| formula | symmetry | case | method | remark | result |
|---|---|---|---|---|---|
| YScInGa | F-43m | - | r2SCAN | - | formation energy per atom -0.57 eV/atom |
| V<sub>2</sub>Ni<sub>2</sub>PtPd | Pmm2 | - | HSE06 | - | V/N 12.6 A^3/atom |
| hexagonal perovskite Ba<sub>5</sub>Ta<sub>4</sub>O<sub>15</sub> | - | -1.6% uniaxial strain parallel to [1-100] | r2SCAN | - | wavenumber of the lowest-lying optical phonon at the Brillouin zone centre (negative if imaginary) 64.88 1/cm |
| GeIn<sub>2</sub>Te<sub>4</sub> | R-3m | in the unit cell of GeBi<sub>2</sub>Te<sub>4</sub> | r²SCAN+rVV10 | without LO-TO splitting | top zone-centre optical mode 155 1/cm |